First-principles data

crystal; case; theory; remark; ΔE_overall per atom removed [eV]
α-AlF3(01-12) carrying one AlF3 adspecies; reaction Al* + 3 F* + 3 HBr(g) → AlBr3(g) + 3 HF(g) at the added Al atom (originally bonded to 5 F), in-plane supercell area: 1.92 nm2; HSE06-D3(BJ)//r2SCAN+rVV10; r2SCAN+rVV10 missed its lab check on which materials etch; 3.58
(101) facet of anatase TiO2, fluorinated with 10.3 F per nm²; reaction Ti* + 4 F* + 4 HCl(g) → Ti vacancy + TiCl4(g) + 4 HF(g) at a top Ti atom (originally bonded to 4 O and 2 F), in-plane supercell area: 1.16 nm2; RPBE//r2SCAN+rVV10; r2SCAN+rVV10 missed its lab check on which materials etch; 2.18
fluorine-passivated β-Ga2O3(010) with 11.6 fluorine atoms per nm²; reaction Ga* + 3 F* + 2 CH4(g) → Ga vacancy + GaF(CH3)2(g) + 2 HF(g) at a top Ga atom (originally bonded to 3 F and 2 O), in-plane supercell area: 1.37 nm2; r2SCAN+rVV10; "this method missed its lab check on which materials etch; the surface is metastable, as it has a lower form"; 6.60
β-ZrF4(100) with one extra ZrF4 unit; reaction Zr* + 4 F* + 2 HNMe2(g) → ZrF2(NMe2)2(g) + 2 HF(g) at the added Zr atom (originally bonded to 6 F), in-plane supercell area: 1.54 nm2; ωB97M-V//r2SCAN+rVV10; r2SCAN+rVV10 missed its lab check on which materials etch; 4.39